1. diamond cubic Si (Fd-3m), Au on Si's site next to Ga on Si's site, charge +1, spin 1/2, about Cs symmetry, nucleus: Si with 3 Si at 2.34 to 2.37 Å and 1 Ga at 2.39 Å, 6.12 Å from the atom with the most spin: HSE06 (remark: the isotropic part lacks core polarization) ²⁹Si HFC Axx (principal value of smallest magnitude) -9.26 MHz, ²⁹Si principal hyperfine coupling constant (intermediate in magnitude) -9.26 MHz, ²⁹Si A-tensor eigenvalue of greatest magnitude -23.9 MHz
2. 4H-SiC (P63mc), Sc on Si's site next to a vacancy of C, 4H polytype, charge 0, spin 1/2, on the hexagonal site of C and the quasi-cubic site of Si, about Cs symmetry, nucleus: Si with 4 C at 1.88 to 1.91 Å, 3.0 Å from the atom with the most spin: HSE06 (remark: the isotropic part lacks core polarization) ²⁹Si HFC Axx (principal value of smallest magnitude) -26.7 MHz, ²⁹Si principal hyperfine coupling constant (intermediate in magnitude) -27.6 MHz, ²⁹Si A-tensor eigenvalue of greatest magnitude -37.5 MHz